formula; symmetry; system; theory; remark; result
β-cobalt aluminide; -; at 6 GPa; LDA (VWN); -; "density of states within about 0.2 eV of the Fermi level 0.387 states/eV per atom; mean Fermi velocity 3.083 10⁵ m/s"
Sn2CuAu; Pnnm, #58; +2% uniaxial strain along [001], other dimensions held; LDA; -; "density of states within about 0.2 eV of the Fermi level 0.314 states/eV per atom; energy relative to the unstrained cell 3.434 meV/atom; uniaxial stress, positive in tension 2.873 GPa"
Ti2CN; P4/mmm, #123; +0.8% uniaxial strain along [100]; PBE; -; "density of states within about 0.2 eV of the Fermi level 0.323 states/eV per atom; mean Fermi velocity 5.902 10⁵ m/s; energy relative to the unstrained cell 0.927 meV/atom; uniaxial stress, positive in tension 3.708 GPa"
Hf3TiAl2C2; P3m1; +1.5% biaxial strain in the (10-10) plane, other dimensions held; r2SCAN; -; "density of states within about 0.2 eV of the Fermi level 0.301 states/eV per atom; mean in-plane stress, positive in tension 5.057 GPa"
NiCoTe2; P-3m1, #164; +1% uniaxial strain along [0001]; LDA; -; "density of states within about 0.2 eV of the Fermi level 0.808 states/eV per atom; mean Fermi velocity 3.294 10⁵ m/s"
SnGeSi2P4; I-4, #82; -; PBE; -; density of states within about 0.2 eV of the Fermi level 0.323 states/eV per atom
VSe (vanadium monoselenide); Fm-3m, #225; started as R-3m; PW91; not the ground state; "density of states within about 0.2 eV of the Fermi level 1.527 states/eV per atom; mean Fermi velocity 1.965 10⁵ m/s; spin polarisation near the Fermi level 81.29 %; largest spin moment on one atom 2.391 μB"
MoZrN2; R-3m, #166; -; r2SCAN; -; "density of states within about 0.2 eV of the Fermi level 0.514 states/eV per atom; mean Fermi velocity 4.826 10⁵ m/s"
rocksalt titanium nitride; Fm-3m, #225; -; RPBE; -; "density of states within about 0.2 eV of the Fermi level 0.439 states/eV per atom; mean Fermi velocity 6.848 10⁵ m/s"
Co3Cu3W2; Amm2, #38; -; LDA; -; density of states within about 0.2 eV of the Fermi level 0.855 states/eV per atom
Al6TaTi; Cmmm, #65; +3% biaxial strain in the (001) plane; LDA; -; "density of states within about 0.2 eV of the Fermi level 0.299 states/eV per atom; energy relative to the unstrained cell 26.33 meV/atom; mean in-plane stress, positive in tension 8.819 GPa"
Heusler AlFe2Mn; Fm-3m, #225; -; r2SCAN; "not the ground state; doubtful"; "density of states within about 0.2 eV of the Fermi level 1.114 states/eV per atom; spin polarisation near the Fermi level -41.36 %"
Ga2MnSiO6; P-6m2, #187; at 6 GPa; PBEsol; -; "density of states within about 0.2 eV of the Fermi level 0.201 states/eV per atom; spin polarisation near the Fermi level -2.10 %; largest spin moment on one atom 3.725 μB"
TaSi2CGe2; P3m1, #156; -; r2SCAN; -; density of states within about 0.2 eV of the Fermi level 0.306 states/eV per atom
Al3CuIrMo3; P3m1, #156; +1% biaxial strain in the (0001) plane; PBEsol; -; "density of states within about 0.2 eV of the Fermi level 0.538 states/eV per atom; energy relative to the unstrained cell 3.140 meV/atom; mean in-plane stress, positive in tension 3.287 GPa"
WTaCo6; P-6m2; at 20 GPa; PBE; -; density of states within about 0.2 eV of the Fermi level 0.935 states/eV per atom
SnWS2Te2; P-6m2, #187; at 6 GPa; PBE+D3(BJ); -; density of states within about 0.2 eV of the Fermi level 0.374 states/eV per atom
Rb2TeBrF6; Fm-3m, #225; on the lattice of Cs2TeBrF6; WC; -; density of states within about 0.2 eV of the Fermi level 0.401 states/eV per atom
ScLa3; Imm2, #44; +1.2% uniaxial strain along [010]; PBEsol; doubtful: the average over energy may be far from the value at the Fermi level itself, and can even change the other way; density of states within about 0.2 eV of the Fermi level 1.705 states/eV per atom
Nb2Ta2AsP3; C2, #5; +2% uniaxial strain along [100]; r2SCAN; doubtful; density of states within about 0.2 eV of the Fermi level 0.091 states/eV per atom
Pt2Na; Fd-3m, #227; on the lattice of NaAg2; vdW-DF-cx; doubtful; density of states within about 0.2 eV of the Fermi level 0.494 states/eV per atom
In2EuAs2; P63/mmc, #194; -1% uniaxial strain along [1-100]; PBEsol; doubtful; "density of states within about 0.2 eV of the Fermi level 0.243 states/eV per atom; spin polarisation near the Fermi level 88.16 %"
CrB-type nickel monoboride; -; +1.5% uniaxial strain along [001]; PBEsol; -; "density of states within about 0.2 eV of the Fermi level 0.283 states/eV per atom; mean Fermi velocity 4.877 10⁵ m/s; energy relative to the unstrained cell 1.509 meV/atom; uniaxial stress, positive in tension 4.104 GPa"
SnPtLa; F-43m, #216; on the lattice of ThPtSn; PBEsol; -; "density of states within about 0.2 eV of the Fermi level 1.824 states/eV per atom; mean Fermi velocity 1.792 10⁵ m/s"